compound  space group  method  result
K4AgBr5  I4  HSE  theoretical lowest direct bandgap 4.32 eV; theoretical E_g^SOC 4.17 eV
Co₃Pt₅  P4/mmm  r²SCAN  mean Bader charge on cobalt atoms 0.63 e; mean Bader charge on platinum atoms -0.38 e
LaMn₂Rh₃  P6/mmm  r²SCAN  electric field gradient (EFG) V_zz at lanthanum nuclei 4.13 ×10²¹ V/m²; asymmetry parameter of the electric field gradient at La 0.16; magnitude of the La quadrupole coupling constant 20.6 MHz; maximum lanthanum nuclear quadrupole resonance (NQR) frequency 4.40 MHz; electric field gradient (EFG) V_zz at manganese nuclei -6.05 ×10²¹ V/m²; asymmetry parameter of the electric field gradient at Mn 0.02
Ba3ZrRuO7  I4mm  r²SCAN  average Bader volume of Ba 22.9 Å^3; average Bader volume of Zr 9.7 Å^3; average Bader volume of Ru 10.8 Å^3; average Bader volume of O 13.4 Å^3